DFT-r2SCAN gives Mo$_{2}$Zr$_{2}$CN$_{3}$ (Cmmm, orthorhombic) a calculated density of 7.846 g/cm³, an average nearest-neighbor distance of 2.153 Å, a lattice parameter a of 6.390 Å, a lattice parameter b of 8.891 Å, a lattice parameter c of 3.192 Å and an avg. NN distance at the Mo site (6 neighbors) of 2.252 Å. DFT-r2SCAN predicts that Cs$_{5}$H$_{3}$F$_{2}$ (C2/m, monoclinic) has a calculated density of 3.930 g/cm³, an average nearest-neighbor distance of 3.060 Å, a lattice parameter a of 14.52 Å, a lattice parameter b of 4.380 Å, a lattice parameter c of 10.78 Å and a lattice parameter β (conventional cell) of 119.6 degrees. DFT-HSE06 predicts that ZnInTlMgF$_{6}$ (F$\bar{4}$3m, cubic) has a calculated density of 6.161 g/cm³, an average nearest-neighbor distance of 2.223 Å, a lattice parameter a of 8.261 Å, an average distance between Tl and its 12 nearest neighbours of 2.921 Å and an average distance between In and its 12 nearest neighbours of 2.921 Å. DFT-r2SCAN predicts that SnGa$_{2}$Ag$_{4}$Sr$_{2}$Si (C2, monoclinic) has a calculated density of 6.617 g/cm³, an average nearest-neighbor distance of 2.748 Å, a lattice parameter a of 6.311 Å, a lattice parameter b of 11.27 Å, a lattice parameter c of 6.309 Å and a lattice parameter β (conventional cell) of 92.90 degrees. DFT-r2SCAN predicts that ZrPt2 (I4/mmm) has a calculated density of 15.25 g/cm³, an average nearest-neighbor distance of 2.803 Å, a lattice parameter a of 3.476 Å, a lattice parameter c of 8.680 Å and an avg. NN distance at the Zr site (10 neighbors) of 2.850 Å. DFT-r2SCAN gives Sn$_{2}$GePb$_{5}$ (Cmm2, orthorhombic) a calculated density of 7.417 g/cm³, an average nearest-neighbor distance of 2.818 Å, a lattice parameter a of 9.415 Å, a lattice parameter b of 9.505 Å, a lattice parameter c of 6.735 Å and an avg. NN distance at the Pb site (4 neighbors) of 2.946 Å. DFT-r2SCAN predicts that AgNbZr$_{2}$ (P4/mmm, tetragonal) has a calculated density of 7.851 g/cm³, an average nearest-neighbor distance of 2.952 Å, a lattice parameter a of 3.433 Å, a lattice parameter c of 6.876 Å and an avg. NN distance at the Ag site (14 neighbors) of 3.199 Å. DFT-PBEsol gives AlScN$_{2}$ (Pmm2, orthorhombic) a calculated density of 4.225 g/cm³, an average nearest-neighbor distance of 2.087 Å, a lattice parameter a of 3.006 Å, a lattice parameter b of 4.350 Å, a lattice parameter c of 9.010 Å and an avg. NN distance at the Al site (6 neighbors) of 2.107 Å. DFT-HSE06 gives GaAlAs2 (R3m) a calculated density of 4.461 g/cm³, an average nearest-neighbor distance of 2.459 Å, a lattice parameter a of 4.019 Å, a lattice parameter c of 39.37 Å and an avg. NN distance at the As site (4 neighbors) of 2.461 Å. DFT-r2SCAN gives SnGa$_{4}$As$_{2}$Se (I$\bar{4}$2m, tetragonal) a calculated density of 5.247 g/cm³, an average nearest-neighbor distance of 2.505 Å, a lattice parameter a of 5.807 Å, a lattice parameter c of 11.76 Å and an avg. NN distance at the As site (4 neighbors) of 2.484 Å. rVV10 gives SbO$_{2}$At (Cmcm, orthorhombic) a calculated density of 6.968 g/cm³, an average nearest-neighbor distance of 2.379 Å, a lattice parameter a of 3.875 Å, a lattice parameter b of 21.64 Å, a lattice parameter c of 4.134 Å and an avg. NN distance at the Sb site (5 neighbors) of 2.081 Å. DFT-r2SCAN predicts that Ti3NbAl2 (P-3m1) has a calculated density of 4.856 g/cm³, an average nearest-neighbor distance of 2.680 Å, a lattice parameter a of 4.580 Å, a lattice parameter c of 5.469 Å and an avg. NN distance at the Nb site (14 neighbors) of 2.937 Å. DFT-HSE06 predicts that Ba2SnO4 (Pbam) has a calculated density of 6.481 g/cm³, an average nearest-neighbor distance of 2.245 Å, a lattice parameter a of 6.432 Å, a lattice parameter b of 10.58 Å, a lattice parameter c of 3.443 Å and an avg. NN distance at the Sn site (6 neighbors) of 2.145 Å. Measurements on Ba2SnO4 (I4/mmm) find a density of 6.4 g/cm³ (nanostructure, experimental, nanocrystalline powder, hydrostatic in toluene). DFT-HSE06 predicts that potassium auride (P$\bar{6}$m2, hexagonal) has a calculated density of 4.929 g/cm³, an average nearest-neighbor distance of 3.421 Å, a lattice parameter a of 4.666 Å, a lattice parameter c of 4.217 Å and an avg. NN distance at the K site (6 neighbors) of 3.421 Å. DFT-r2SCAN predicts that Sn$_{2}$AuIrMg$_{4}$ (P$\bar{6}$m2, hexagonal) has a calculated density of 7.529 g/cm³, an average nearest-neighbor distance of 2.715 Å, a lattice parameter a of 4.620 Å, a lattice parameter c of 8.637 Å and an avg. NN distance at the Au site (11 neighbors) of 2.956 Å. DFT-r2SCAN gives InTi$_{2}$ZrC (P4/mmm, tetragonal) a calculated density of 6.314 g/cm³, an average nearest-neighbor distance of 2.335 Å, a lattice parameter a of 4.260 Å, a lattice parameter c of 4.548 Å and an avg. NN distance at the Zr site (2 neighbors) of 2.274 Å. DFT-PBEsol predicts that SnCrNa$_{2}$I$_{6}$ (R3, rhombohedral) has a calculated density of 4.579 g/cm³, an average nearest-neighbor distance of 2.915 Å, a lattice parameter a of 7.729 Å, a lattice parameter c of 20.57 Å and an avg. NN distance at the Cr site (6 neighbors) of 2.821 Å. DFT-r2SCAN gives MgAu2GeS4 (I-4) a calculated density of 5.860 g/cm³, an average nearest-neighbor distance of 2.336 Å, a lattice parameter a of 5.636 Å, a lattice parameter c of 11.05 Å and an average distance between Au and its 4 nearest neighbours of 2.511 Å. DFT-r2SCAN predicts that GaIn$_{3}$P$_{4}$ (P$\bar{4}$m2, tetragonal) has a calculated density of 4.594 g/cm³, an average nearest-neighbor distance of 2.493 Å, a lattice parameter a of 4.089 Å, a lattice parameter c of 11.63 Å and an avg. NN distance at the P site (4 neighbors) of 2.510 Å. DFT-r2SCAN gives YVN2 (P63/mmc) a calculated density of 6.274 g/cm³, an average nearest-neighbor distance of 2.193 Å, a lattice parameter a of 3.095 Å, a lattice parameter c of 10.71 Å and an avg. NN distance at the V site (6 neighbors) of 2.150 Å. DFT-r2SCAN gives WNb$_{2}$ZrP$_{4}$ (Pmm2, orthorhombic) a calculated density of 7.510 g/cm³, an average nearest-neighbor distance of 2.532 Å, a lattice parameter a of 3.340 Å, a lattice parameter b of 3.341 Å, a lattice parameter c of 11.59 Å and an avg. NN distance at the Zr site (6 neighbors) of 2.619 Å. DFT-r2SCAN predicts that MgZnSe2 (P-4m2) has a calculated density of 4.207 g/cm³, an average nearest-neighbor distance of 2.493 Å, an average distance between Zn and its 4 nearest neighbours of 2.473 Å and an average distance between Mg and its 4 nearest neighbours of 2.555 Å. DFT-PBEsol predicts that AgNaTe (Cmme, orthorhombic) has a calculated density of 4.676 g/cm³, an average nearest-neighbor distance of 2.799 Å, a lattice parameter a of 7.795 Å, a lattice parameter b of 9.478 Å and an avg. NN distance at the Te site (2 neighbors) of 2.622 Å. DFT-r2SCAN predicts that Sn$_{2}$BaTe$_{3}$ (P$\bar{3}$m1, trigonal) has a calculated density of 5.779 g/cm³, an average nearest-neighbor distance of 3.275 Å, a lattice parameter a of 4.665 Å, a lattice parameter c of 11.55 Å and an avg. NN distance at the Ba site (6 neighbors) of 3.467 Å. DFT-r2SCAN gives HgCd$_{3}$Sb$_{4}$As$_{3}$P (R3m, rhombohedral) a calculated density of 7.055 g/cm³, an average nearest-neighbor distance of 2.785 Å, a lattice parameter a of 7.750 Å, a lattice parameter c of 17.38 Å, an average distance between As and its 6 nearest neighbours of 2.846 Å and an average distance between P and its 6 nearest neighbours of 2.793 Å. DFT-r2SCAN gives SnCd$_{2}$Ti (P4/mmm, tetragonal) a calculated density of 8.114 g/cm³, an average nearest-neighbor distance of 2.976 Å, a lattice parameter a of 4.209 Å, a lattice parameter c of 4.522 Å and an avg. NN distance at the Cd site (12 neighbors) of 3.051 Å. DFT-r2SCAN predicts that zinc-blende boron phosphide (-3% biaxial strain parallel to (110)) has a calculated density of 3.143 g/cm³, an average nearest-neighbor distance of 1.913 Å, a shortest center-to-vertex distance in the P coordination polyhedron of 1.913 Å, a distance from phosphorus to the furthest atom in its first coordination sphere of 1.944 Å and a perpendicular strain ε$_{⊥}$ along the (110) normal of 0.812 %. Experiment gives unstrained BP (sphalerite, F-43m) a density of 2.97 g/cm³ (theoretical (X-ray) density). DFT-r2SCAN predicts that gallium (R$\bar{3}$m, rhombohedral) has a calculated density of 5.342 g/cm³, an average nearest-neighbor distance of 2.519 Å, a lattice parameter a of 7.001 Å, a lattice parameter c of 18.38 Å and a Ga-site bond distance averaged over the first neighbor shell of 2.630 Å. In the lab, Ga (complex, Cmce) shows a density of 5.91 g/cm³ (298 K). DFT-r2SCAN gives Li$_{2}$Cs$_{3}$Cl$_{5}$ (Imm2, orthorhombic) a calculated density of 3.327 g/cm³, an average nearest-neighbor distance of 2.829 Å, a lattice parameter a of 4.180 Å, a lattice parameter b of 23.99 Å, a lattice parameter c of 5.872 Å and a Cl-site bond distance averaged over the first neighbor shell of 3.306 Å. DFT-r2SCAN gives InSrBaAsO$_{6}$ (F$\bar{4}$3m, cubic) a calculated density of 6.654 g/cm³, an average nearest-neighbor distance of 2.075 Å, a lattice parameter a of 7.988 Å and an avg. NN distance at the In site (6 neighbors) of 2.143 Å. DFT-r2SCAN gives Ca$_{4}$NBiTe (Cmcm, orthorhombic) a calculated density of 4.566 g/cm³, an average nearest-neighbor distance of 2.667 Å, a lattice parameter a of 6.799 Å, a lattice parameter b of 16.06 Å, a lattice parameter c of 6.805 Å and an avg. NN distance at the Bi site (9 neighbors) of 3.353 Å. DFT-r2SCAN gives Pb₂CaAsBr₂Cl (P4/mmm) a calculated density of 5.416 g/cm³, an average nearest-neighbor distance of 3.006 Å, a lattice parameter a of 6.012 Å, a lattice parameter c of 6.147 Å and an avg. NN distance at the As site (6 neighbors) of 3.029 Å.